Calculated properties

wurtzite Al₀.₆₇Sc₀.₃₃N(0001) capacitor with short-circuited Pt(111) electrodes, 8 cation planes thick, ordered alloy with zigzag chains of the rarer cation, fcc Pt strained to fit the film, abrupt single-domain model, with Hf in place of all the outermost cations at its top interface, polarized toward the top interface / PBEsol on r2SCAN+rVV10 geometries (remark: the same calculation in HSE06 missed its lab check) / n-type SBH (polarization away from the interface) 1.29 eV / EC − EF at the interface that the polarisation points towards 0.75 eV / hole barrier Φh at the interface with negative bound polarization charge 1.26 eV / hole SBH at the interface on the head side of the polarization vector 1.80 eV
short-circuited TiN(111)/Hf₀.₅Zr₀.₅O₂(001)/TiN(111) capacitor with a polar Pca2_1 film and Ti-terminated electrodes, 8 cation planes thick, ordered alloy, rock-salt TiN strained to fit the film, abrupt single-domain model, polarization counted from cubic fluorite, with W in place of all the outermost cations and 1 O added for each outermost cation at its top interface, polarized toward the top interface / PBEsol with a finer k-mesh on r2SCAN+rVV10 geometries (remark: the same calculation in HSE06 missed its lab check; sensitive to spin) / n-type SBH (polarization away from the interface) 0.89 eV / EC − EF at the interface that the polarisation points towards 2.03 eV / hole barrier Φh at the interface with negative bound polarization charge 3.21 eV / hole SBH at the interface on the head side of the polarization vector 2.07 eV